DFT results

Calculations on silver cluster containing 4 atoms, supported on copper(100) (adsorption only, no surface reaction) with DFT-PBEsol (remark: the same calculation in r2SCAN+rVV10 missed its lab check) yield an energy of the heaped or upright form less the flat-lying form of 0.93 eV.
With ωB97M-V/SMD//B3LYP-D4, we obtain for the second intermediate in the aqueous cleavage of the Si-N bond of Si(NH2)2(OH)-NHSiH3 (a cluster model of silicon nitride) by HO2⁻ (keeping its O-O bond) (3 further explicit waters, etchant at 1 mol/L, associative path; at this point: adduct) a Si-N Wiberg bond order (bond to the leaving group) of 0.43, a q<sub>IAO</sub>(central Si) of 1.73 e and an IAO charge on the leaving N of -0.98 e.